Li3SrN3 (space group P1) by r²SCAN -> mass density 2.73 g cm⁻³, energy relative to competing phases 85 meV/atom
Li2NO15Sb8ScZr (space group C2, No. 5) by r2SCAN+rVV10 -> mass density 5.21 g cm⁻³, energy relative to competing phases 45 meV/atom, atomization energy per atom 4.85 eV per atom
BGaGe2O12Si2Tl2 (space group C2/c, No. 15) by r²SCAN -> mass density 5.05 g cm⁻³, energy relative to competing phases 18 meV/atom, atomization energy per atom 5.39 eV per atom
Al2MgP4Si (space group Pmn21, No. 31) by r2SCAN+rVV10 -> mass density 2.32 g cm⁻³, energy relative to competing phases 7 meV/atom, atomization energy per atom 4.15 eV per atom
Bi7ITe10 (space group P3m1, No. 156) by r2SCAN+rVV10 -> mass density 7.42 g cm⁻³, energy relative to competing phases -2 meV/atom, atomization energy per atom 2.76 eV per atom
As2CdMg2 (space group Ibca, No. 73) by r²SCAN -> mass density 4.25 g cm⁻³, energy relative to competing phases 9 meV/atom, atomization energy per atom 2.63 eV per atom
Br8I6Zr7 (space group R3, No. 146) by r²SCAN -> mass density 5.46 g cm⁻³, energy relative to competing phases 26 meV/atom, atomization energy per atom 4.04 eV per atom
GeN2Zn (space group P-4m2, No. 115) by r²SCAN -> mass density 6.11 g cm⁻³, energy relative to competing phases 50 meV/atom, atomization energy per atom 4.02 eV per atom
Sr2Th2As3P (space group R-3m) by r2SCAN+rVV10 -> mass density 6.44 g cm⁻³, energy relative to competing phases 5 meV/atom, atomization energy per atom 5.26 eV per atom
Ag2GaNbO2(AsO4)2 (space group Pna21) by r2SCAN+rVV10 -> mass density 5.24 g cm⁻³, energy relative to competing phases 24 meV/atom, atomization energy per atom 4.79 eV per atom
BaNi3O6 (space group C2/m, No. 12) by r²SCAN -> mass density 5.23 g cm⁻³, energy relative to competing phases 11 meV/atom, atomization energy per atom 4.81 eV per atom
CdGeSe3 (space group C222, No. 21) by r2SCAN+rVV10 -> mass density 5.15 g cm⁻³, energy relative to competing phases 25 meV/atom, atomization energy per atom 3.15 eV per atom